DFT results

We ran r²SCAN on SnGe5 [P2_1/m, monoclinic] and found that its minimum first-shell coordination distance d_min of Sn is 2.597 angstrom and its d_max from Sn to its first coordination shell is 2.632 angstrom.